[harmonic transition-state theory on RPBE//rev-vdW-DF2] reaction Ir(EtCp)(chd)* + O* → Ir(chd)* + cyclo[C(CH2CH3)(O)CHCHCHCH]* on Ir(100), chd: 1,3-cyclohexadiene (remark: DFT didn't follow the whole path): log10 kb (s⁻¹ per site, unit coverages) at 300 °C = -15.7